Computed values

| crystal | case | theory | remark | isotropic 177Hf hyperfine parameter at the most spin-polarized atom in charge state -1 [MHz] |
|---|---|---|---|---|
| vacant O site with 2 neighboring Hf exchanged for 2 Al near the boundary between an amorphous HfO$_2$ film and the underlying amorphous SiO$_2$ | in the amorphous HfO$_2$, 1.2 Å away from interface 1 | HSE06 | one site in one model; this method missed its lab check | 73.2 |